Computed values

Ga3AlP2NAs [Pm] / HSE06 (remark: doubtful: it includes the strain energy of another functional's geometry) / energy of mixing from Ga3AlP3As and Ga3AlN3As in the Pm structure 113.0 meV/atom